DFT results

At the r2SCAN+rVV10 level, Rb3Li2PuBr9 [P-3m1] shows a distance between the nearest lithium and bromine atoms of 2.47 Å, a distance between the nearest plutonium and bromine atoms of 2.74 Å and a distance between the nearest rubidium and bromine atoms of 3.52 Å.

At the r2SCAN level, Sc2MgAg2 [P4/mbm] shows an unscreened free-carrier plasma energy ħω_p of 3.81 eV, a smallest principal Drude plasma energy ħω_p of 3.29 eV, a first (lowest) plasmon energy of 11.27 eV, a plasmonic figure of merit −ε′/ε″ at 633 nm of 0.49, a solar absorptance of an opaque sample of 37 % and a VLT (10 nm film) of 33 %.

At the r2SCAN level, Zr3TcHg2 [P4/mmm] shows an unsigned on-site spin magnetic moment (Zr, w/ SOC) of 0.00 Bohr magnetons.

According to r2SCAN+rVV10 shifted to the HSE06 gap, C7H8N2O [P21] has a refractive index for 589 nm light polarised parallel to the b-axis of 1.74, a n(589 nm) at 17° from the a axis of 1.76 and a n(589 nm) at 23° from c of 1.89.

At the r2SCAN level, Ca4CuIn12 [Im-3m] shows a ħω_p of 5.24 eV, an RMS Fermi velocity of 7.71 ×10⁵ m/s and a product of resistivity and mean free path of 14.6 ×10⁻¹⁶ Ω m².

At the r2SCAN level, Sr2Au4GaSi3 [P-4m2] shows an orbital-resolved DOS at EF for Sr 4d (eV⁻¹ per Sr atom) of 0.38, an orbital-resolved DOS at EF for Au 5d (eV⁻¹ per Au atom) of 0.12, an orbital-resolved DOS at EF for Ga 4s (eV⁻¹ per Ga atom) of 0.12, an orbital-resolved DOS at EF for Ga 4p (eV⁻¹ per Ga atom) of 0.38 and an orbital-resolved DOS at EF for Si 3p (eV⁻¹ per Si atom) of 0.47.

At the r2SCAN+rVV10 level, C17H13N3O [P-1] shows a mean C Bader volume of 10.2 Å3, a mean H Bader volume of 6.6 Å3, a mean O Bader volume of 18.9 Å3 and a mean N Bader volume of 14.1 Å3.

At the r2SCAN+rVV10 level, KInBr4 [Pnna] shows a conduction-band effective mass of 0.46 m_0.

At the r2SCAN level, CoNi [P4/nmm] shows a maximum ρλ over the transport axes of 7.34 ×10⁻¹⁶ Ω m² and a spin polarization of the current of 44 %.

At the r2SCAN level, Sc5IrAl4 [P4/mmm] shows a density of states at the Fermi energy including spin-orbit interaction of 0.39 per eV per atom and a cohesion energy calculated with SO coupling of 4.68 eV/atom.

At the r2SCAN+rVV10 level, Rb3VS4 [Pnma] shows a conduction-band effective mass of 3.00 m_0.

At the r2SCAN level, Hf2CuAuGa2 [P3m1] shows a n(Hf 5d) per atom summed over filled states of 3.1, a hafnium 5d band centre (filled states only, Fermi level at zero) of -2.61 eV, a n(Cu 3d) per atom summed over filled states of 9.6, a copper 3d band centre (filled states only, Fermi level at zero) of -3.57 eV, a n(Au 5d) per atom summed over filled states of 9.4 and a gold 5d band centre (filled states only, Fermi level at zero) of -5.85 eV.